DFT results

KScHf2O6 in P4/mmm | DFT (r2SCAN) (remark: doubtful) | electron effective mass 1.27 m_e
SrMgBr4 in R-3m | LDA (VWN) | electron effective mass 0.28 m_e
monoclinic Mg2CdZnTe4 in No. 8 | DFT (PBE) | electron effective mass 0.13 m_e
monoclinic ordered Mg0.5Zn0.5O in No. 8 | mBJ | electron effective mass 0.41 m_e
orthorhombic CsSnBr3 | DFT (PBEsol) (remark: doubtful) | electron effective mass 0.65 m_e
monoclinic ordered Mg0.375Zn0.625O in No. 6, ε_[001] = +1%, uniaxial | DFT (r2SCAN) | electron effective mass 0.28 m_e
trigonal Cd5SnS2Se4 in No. 156 | DFT (PBEsol) | electron effective mass 0.14 m_e
monoclinic WMo2S4Se2 in No. 8 | GFN1-xTB (tight binding) (remark: doubtful) | electron effective mass 1.04 m_e